DFT results

formula; system; method; remark; result
Pt4SeS7; Cl substituting for S (site 1 of 3) in a sheet, 1 in 21; PBEsol; doubtful: the moment doesn't fit the electron count, so bands are partly filled on this k-mesh; "net spin moment of the cell 0.500 μB; largest spin moment on one atom 0.049 μB"
NaCl-type SrS; (001) surface, 17.9 Å thick layer; PET-OMAD-S (machine-learned potential); -; surface energy 0.4 J/m2